Calculated properties

Within PBEsol on HSE06 geometries, silicon at the indium position complexed with nitrogen at the oxygen position in bixbyite In₂O₃ (charge +1, spin 1/2, on the In site with 6 O at a mean 2.19 Å, about C1 symmetry, nucleus: In with 1 N at 2.08 Å and 5 O at 2.16 to 2.48 Å, 2.08 Å from the atom with the most spin) (remark: this charge is never the stable one; the isotropic part lacks core polarization) is found to have an isotropic ¹¹⁵In hyperfine coupling a of -263 MHz and an axial ¹¹⁵In hyperfine coupling b (A∥ = a + 2b) of -1.73 MHz.
Fluorine in an interstitial position complexed with fluorine at the oxygen position in GaInO₄Zn in P2/m (Ga and Zn ordered in rows, charge +2, spin 1, on the O site with 2 Ga and 2 Zn at a mean 1.99 Å, about C1 symmetry, nucleus: In with 6 O at 2.15 to 2.24 Å, 3.08 Å from the atom with the most spin) was studied in PBEsol on HSE06 geometries (remark: the defect's images may have set the spin's place; the isotropic part lacks core polarization), where its isotropic ¹¹⁵In hyperfine coupling a equals -10.5 MHz and its axial ¹¹⁵In hyperfine coupling b (A∥ = a + 2b) equals -0.15 MHz.
Within r2SCAN on HSE06 geometries, a vacancy of In next to a vacancy of P in zinc-blende InP in F-43m (charge -1, spin 1/2, about C3v symmetry, nucleus: In with 3 P at 2.53 to 2.54 Å, with the most spin, mean of 3 alike) (remark: this charge is never the stable one; the isotropic part lacks core polarization; in a test radical the isotropic part was over 25% off the all-electron value) is found to have an isotropic ¹¹⁵In hyperfine coupling a of 300 MHz and an axial ¹¹⁵In hyperfine coupling b (A∥ = a + 2b) of 54.0 MHz.